Computed values

diamond cubic Si (space group Fd-3m), S on Si's site, charge +1, spin 1/2, about C3v symmetry, nucleus: Si with 4 Si at 2.35 to 2.37 Å, 3.77 Å from the atom with the most spin, mean of 6 alike by DD-PBE0 on HSE06 geometries => integrated spin magnetization in the atom's Voronoi volume 0.010 electrons
hafnon (HfSiO<sub>4</sub>), B<sub>Si</sub> center, charge 0, spin 1/2, about Cs symmetry, nucleus: Si with 4 O at 1.62 to 1.63 Å, 3.2 Å from the atom with the most spin by DD-PBE0 on HSE06 geometries => integrated spin magnetization in the atom's Voronoi volume 0.000 electrons
4H-SiC (space group P6<sub>3</sub>mc, hexagonal), nearest-neighbor C<sub>Si</sub>–H<sub>i</sub> pair, 4H polytype, charge 0, spin 1/2, on the hexagonal site of Si, about Cs symmetry, nucleus: C with 1 H at 1.09 Å and 3 Si at 1.85 Å, 2.74 Å from the atom with the most spin by r²SCAN on HSE06 geometries => integrated spin magnetization in the atom's Voronoi volume 0.051 electrons
rutile SnO<sub>2</sub>, Si<sub>Sn</sub> center, charge +1, spin 1/2, about C2v symmetry, nucleus: Sn with 6 O at 2.05 to 2.14 Å, 4.13 Å from the atom with the most spin, mean of 4 alike by r²SCAN on HSE06 geometries => integrated spin magnetization in the atom's Voronoi volume -0.001 electrons
beta-Si<sub>3</sub>N<sub>4</sub>, nearest-neighbor Ti<sub>Si</sub>–H<sub>i</sub> pair, charge -2, spin 1/2, about Cs symmetry, nucleus: Ti with 1 H at 1.78 Å and 4 N at 1.93 to 2.07 Å, part of the defect and with the most spin by DFT-HSE06 => integrated spin magnetization in the atom's Voronoi volume 0.838 electrons, l = 0 projected spin population in the atom's PAW sphere 0.006 electrons, net p-electron spin within the atom's projector augmented-wave sphere 0.006 electrons, d-projected spin magnetization within the atom's PAW sphere 0.807 electrons
monoclinic HfO<sub>2</sub>, B<sub>Hf</sub> center, charge +1, spin 1, about C1 symmetry, nucleus: Hf with 7 O at 2.03 to 2.20 Å, 4.39 Å from the atom with the most spin by DFT-HSE06 (remark: a lower, rearranged state exists) => integrated spin magnetization in the atom's Voronoi volume -0.014 electrons, l = 0 projected spin population in the atom's PAW sphere -0.001 electrons, net p-electron spin within the atom's projector augmented-wave sphere -0.001 electrons, d-projected spin magnetization within the atom's PAW sphere -0.013 electrons
α-quartz SiO<sub>2</sub>, C<sub>Si</sub> center, charge +1, spin 1/2, about C1 symmetry, nucleus: Si with 4 O at 1.61 to 1.62 Å, 4.15 Å from the atom with the most spin by PBEsol on HSE06 geometries => integrated spin magnetization in the atom's Voronoi volume 0.000 electrons
zinc-blende Si<sub>0.5</sub>Ge<sub>0.5</sub>, Fe<sub>i</sub> center, an ordered alloy, charge 0, spin 1, about Td symmetry, nucleus: Ge with 4 Si at 2.40 Å, 4.8 Å from the atom with the most spin, mean of 4 alike by PBEsol on HSE06 geometries => integrated spin magnetization in the atom's Voronoi volume 0.001 electrons
ordered Hf<sub>0.5</sub>Zr<sub>0.5</sub>O<sub>2</sub> (space group Pc, monoclinic), Sb<sub>Hf</sub> center, polar orthorhombic phase, Hf and Zr in alternate (001) planes, charge -2, spin 1/2, about C1 symmetry, nucleus: Zr with 7 O at 2.13 to 2.35 Å, with the most spin by PBEsol on HSE06 geometries (remark: this charge is never the stable one; a lower, rearranged state exists) => integrated spin magnetization in the atom's Voronoi volume 0.244 electrons
Si<sub>2</sub>N<sub>2</sub>O (space group Cmc2<sub>1</sub>, orthorhombic), nearest-neighbor C<sub>N</sub>–V<sub>O</sub> pair, charge +2, spin 1/2, about C1 symmetry, nucleus: Si with 1 O at 1.62 Å and 3 N at 1.71 to 1.74 Å, 4.46 Å from the atom with the most spin by PBEsol on HSE06 geometries => integrated spin magnetization in the atom's Voronoi volume 0.004 electrons
monoclinic ZrO2 (space group P21/c), F on O's site next to a vacancy of O, charge 0, spin 1/2, on the O site with 4 Zr at a mean 2.21 Å and the O site with 3 Zr at a mean 2.09 Å, about C1 symmetry, nucleus: Zr with 6 O at 2.06 to 2.26 Å, 3.34 Å from the atom with the most spin by PBEsol on HSE06 geometries => integrated spin magnetization in the atom's Voronoi volume 0.064 electrons